| formula | case | theory | remark | defect correlation energy U_eff [eV] |
|---|---|---|---|---|
| O at an interstitial site in a-InGaZnO4 | at a site where it rests at charge 0 as a peroxide ion, with O bonded to In at 2.24 Å, In at 2.25 Å, In at 2.30 Å, and O bonded to Ga at 2.09 Å, Ga at 2.32 Å | HSE06 | a learned potential made the glass; not checked against measurements, and a related check on crystals missed; a single hole may be bound too weakly; one site in one model | -0.23 |